Calculated properties

| compound | symmetry | system | method | result |
|---|---|---|---|---|
| trigonal Ga4NP2As | P3m1, No. 156 | neutral interstitial Ga, 32-atom supercell | r²SCAN | density of states within about 0.4 eV of the Fermi level 0.095 states/eV per atom |
| rhombohedral LiRhF6 | R-3, No. 148 | - | r²SCAN | density of states within about 0.4 eV of the Fermi level 0.437 states/eV per atom; spin polarisation near the Fermi level -99.46 %; largest spin moment on one atom 1.204 μB |
| 4H-niobium(IV) selenide | - | Cd atom occupying a Nb lattice site (site 3 of 3), sublattice concentration 1/12 | rVV10 | density of states within about 0.4 eV of the Fermi level 0.713 states/eV per atom |
| MgIr2In | Fm-3m | Cd substituting for Mg, 1 in 8 | r²SCAN | density of states within about 0.4 eV of the Fermi level 0.313 states/eV per atom |
| orthorhombic Ti2Pd3(010) slab | Cmcm, No. 63 | 4.7 Å thin film | r²SCAN | density of states within about 0.4 eV of the Fermi level 0.922 states/eV per atom |
| Ag2CuAl2 | R-3m | neutral Al-on-Ag antisite, 35-atom cell | r²SCAN | density of states within about 0.4 eV of the Fermi level 0.283 states/eV per atom |
| Hf5Te4 | I4/m | - | rev-vdW-DF2 | density of states within about 0.4 eV of the Fermi level 0.572 states/eV per atom |
| Sr2ZnGa4Ge3 | P-4m2 | - | r²SCAN | density of states within about 0.4 eV of the Fermi level 0.251 states/eV per atom |
| tetragonal Ru4IrNiAl6 | P4mm, No. 99 | neutral Ru vacancy defect (site 3 of 4), 48-atom supercell | vdW-DF-cx | density of states within about 0.4 eV of the Fermi level 0.520 states/eV per atom |
| trigonal Ba2Pt4InSn | P-3m1, No. 164 | neutral Pt vacancy defect (next to 3 In and 3 Pt), 32-atom supercell | r2SCAN+SOC | density of states within about 0.4 eV of the Fermi level 0.451 states/eV per atom |
| Ca3La5Se8 | R-3m | neutral Ca-on-Se antisite (next to 3 Ca and 3 La), 32-atom cell | r²SCAN | density of states within about 0.4 eV of the Fermi level 0.486 states/eV per atom |
| CuAl3 | I4/mmm | - | TM | density of states within about 0.4 eV of the Fermi level 0.375 states/eV per atom |
| LaAgZn2 | Fm-3m | neutral Zn vacancy, 32-atom cell | HSEsol | density of states within about 0.4 eV of the Fermi level 0.427 states/eV per atom |
| trigonal InAlPSb | P3m1, No. 156 | Bi atom occupying a Sb lattice site, 5.56% Bi substitution | r²SCAN | density of states within about 0.4 eV of the Fermi level 0.067 states/eV per atom |
| cubic VIrCoGa | F-43m, No. 216 | - | r2SCAN+rVV10 | density of states within about 0.4 eV of the Fermi level 0.386 states/eV per atom; spin polarisation near the Fermi level 77.20 %; largest spin moment on one atom 1.626 μB |
| trigonal TaSn4S6Se4 | P3m1, No. 156 | Bi atom occupying a Sn lattice site (site 2 of 4), sublattice concentration 1/12 | rVV10 | density of states within about 0.4 eV of the Fermi level 0.299 states/eV per atom |
| triclinic Hf3Ta3NbC7 | P1, No. 1 | Cl atom occupying a C lattice site (site 4 of 7), sublattice concentration 1/14 | r²SCAN | density of states within about 0.4 eV of the Fermi level 0.282 states/eV per atom |
| Fe2PtAl3 | P4/mmm | - | r²SCAN | density of states within about 0.4 eV of the Fermi level 0.708 states/eV per atom; spin polarisation near the Fermi level -19.94 %; largest spin moment on one atom 0.149 μB |
| triclinic Re4Al11 | P-1, No. 2 | Ge atom occupying an Al lattice site (site 2 of 6), 4.55% Ge substitution | r2SCAN+SOC | density of states within about 0.4 eV of the Fermi level 0.182 states/eV per atom |
| monoclinic Ti2IrGe2 | C2/m, No. 12 | Sb atom occupying a Ge lattice site (4-fold site), sublattice concentration 1/12 | MS1 | density of states within about 0.4 eV of the Fermi level 0.588 states/eV per atom |
| trigonal ZrMoSeTe3 | P3m1, No. 156 | neutral Zr vacancy defect, 24-atom supercell | rVV10 | density of states within about 0.4 eV of the Fermi level 0.268 states/eV per atom |
| tetragonal Fe8Al | I4/mmm, No. 139 | Pt atom occupying a Fe lattice site (next to 1 Al and 13 Fe), sublattice concentration 1/24 | HSE | density of states within about 0.4 eV of the Fermi level 0.373 states/eV per atom; spin polarisation near the Fermi level -43.29 %; net spin moment of the cell 65.5 μB; largest spin moment on one atom 3.072 μB |
| cubic Sr2Ca6Ir | Fm-3m, No. 225 | - | BEEF-vdW | density of states within about 0.4 eV of the Fermi level 0.924 states/eV per atom |
| 4Hb-tantalum(IV) selenide | P63/mmc, No. 194 | Re atom occupying a Ta lattice site (site 2 of 2), sublattice concentration 1/12 | r²SCAN | density of states within about 0.4 eV of the Fermi level 0.451 states/eV per atom |